Simulation summary

Rh7Co (Fm-3m, No. 225), nickel-for-cobalt substitution, 1 in 4; HSE (remark: not the ground state; doubtful: the cell isn't fully relaxed); electronic density of states near the Fermi level (within about 0.4 eV): 0.734 states/eV per atom; spin polarization near the Fermi level: -4.43 %; total spin magnetic moment of the cell: 13.42 μB; max. atomic spin moment ms: 2.502 μB